DFT results

NiCuIn3 in P3m1, Pb substituting for In (next to 3 Cu, 6 In and 2 Ni), 1 in 18 / DFT-r2SCAN / density of states within about 0.4 eV of the Fermi energy 0.271 states/eV per atom
PdPt2Fe3 in P4/mmm, (101) surface, 10.4 Å film / rev-vdW-DF2 (remark: doubtful: it includes the strain energy of another functional's geometry) / surface energy 2.37 J/m2
CoCu2Al8 in C2/m, (001) surface, 9.9 Å film / DFT-HSE06 / theoretical energy band gap 0.00 eV
AuPd3W in Cm / DFT-r2SCAN / density of states within about 0.4 eV of the Fermi energy 0.444 states/eV per atom / mixing enthalpy with respect to I4/m WPd4 and I4/m WAu4 -87.58 meV/atom
TiCoScSi2 in C2/m, Sc_Ti^{0}, 30-atom cell / r2SCAN+rVV10 / density of states within about 0.4 eV of the Fermi energy 0.584 states/eV per atom
InCaO2Cl in C2/m, (100) surface, 21.6 Å film / DFT (LDA) / theoretical smallest direct gap 1.689 eV
Mo2Si5C7 in R3m / DFT-r2SCAN / formation energy per atom -0.07 eV atom⁻¹
CoSbTe in P21/c / DFT (LDA) (remark: doubtful: the average over energy may be far from the value at the Fermi level itself, and can even change the other way) / density of states within about 0.4 eV of the Fermi energy 0.372 states/eV per atom
CdCa2O3 in Immm, (001) surface, 10.0 Å film / DFT-PBEsol / electron affinity (EA) 1.96 eV
SnAg2STe2 in Cmc21, (100) surface, 6.6 Å film / rev-vdW-DF2 / ionization potential 5.32 eV
Ru5CrSi4 in P4/mmm, V_Ru^{0} (site 2 of 3), 40-atom cell, from the pure elements / DFT-PBEsol (remark: not the ground state) / defect formation energy 2.22 eV
langasite-type Ba3Ga3Si2NbO14 / DFT-r2SCAN / theoretical width of the largest electronic gap close to E_F 4.090 eV / theoretical HOMO-LUMO energy gap ΔE_HL 4.090 eV
Ni2HfCa in P4/mmm / DFT-PBEsol / c33 149.0 GPa / c44 30.87 GPa / ν (Hill average) 0.294
rutile VO2 in P42/mnm, Se_O, 1 in 16 / DFT-r2SCAN (remark: doubtful: the cell may not be fully relaxed) / ΔE_sub 4.60 eV
TaPtSe3Te in Cm, sheet, 2 layers / MS0 / density of states within about 0.2 eV of the Fermi energy 0.533 states/eV per atom
cubic antiperovskite SnCa3O / PBEsol+D3(BJ) / theoretical HOMO-LUMO energy gap ΔE_HL 0.000 eV